DFT results

Ba$_{3}$Y$_{2}$O$_{6}$ (I4/mmm), electron carriers by HSE06 + spin-orbit coupling => thermopower S with 1e+18 carriers/cm³ at 300 K -555 μV K⁻¹, thermopower S with 1e+19 carriers/cm³ at 300 K -357 μV K⁻¹, thermopower S with 1e+20 carriers/cm³ at 300 K -160 μV K⁻¹, thermopower S with 1e+21 carriers/cm³ at 300 K -24 μV K⁻¹